First-principles data

1. ZB GaAs, Na-on-Ga substitution, net charge -2 e: PBEsol (remark: its small supercell probably lowers the symmetry; rough, as an atom is too loosely held to be harmonic) radial force constant k_r between Na and each of its 4 nearest As neighbours 4.4 eV/Å²